With HSE06 on r²SCAN geometries, we obtain for an O atom (bonded to 1 Ga and 3 Zn; 3.55 Å from the defect) at an O vacancy with one H 4.2 Å away (charge -1; as H on metal; the missing O was bonded to 2 In and 2 Ga; the metals nearest to the vacant site are In at 1.6 Å, Zn at 1.8 Å, Ga at 1.9 Å, Ga at 3.1 Å and Ga at 3.6 Å) in amorphous indium gallium zinc oxide with an atomic ratio of In:Ga:Zn = 2:3:1 (remark: such values missed their lab check; a learned potential made the glass; it may ionize in a larger cell; metals trap two of the electrons, and in HSE06 such forms are almost never as stable as charge +1) a ¹⁷O C_Q of -1.89 MHz.
Calculations on an ordered monolayer of the alcohol C10H5F17O (R-OH → RO* + ½ H2, R = 1H,1H,2H,2H-perfluorodecyl) on bare (111)-oriented rhodium surface with r²SCAN+rVV10 on rev-vdW-DF2 geometries (remark: not checked against measurements; a small difference, which magnifies errors) yield a reaction energy per additional molecule as coverage goes from 2.30 to 2.68 nm⁻² (negative if favourable) of -1.8 eV and a reaction energy per additional molecule as coverage goes from 2.68 to 3.22 nm⁻² (negative if favourable) of -1.3 eV.